Computed values

compound	case	theory	remark	quadrupole coupling eQVzz/h of ¹²¹Sb [MHz]	net spin on the atom (in its Voronoi cell) [electrons]
elemental silicon	Te on a lattice site next to Sb on a lattice site, charge 0, spin 1/2, about C3v symmetry, nucleus: Sb with 3 Si at 2.54 Å and 1 Te at 3.25 Å, part of the defect, 4.05 Å from the atom with the most spin	DD-PBE0 on HSE06 geometries	the cell is far too small for this state	192	0.009